Calculated properties

HfF4 (100) surface, ligand transfer F* + Al(C2H5)3 → C2H5* + AlF(C2H5)2, which hands C2H5 to a top Hf atom (originally bonded to 6 F), surface unit cell of 1.52 nm² | r2SCAN+rVV10 | d_C-Hf (new bond, product) 2.15 Å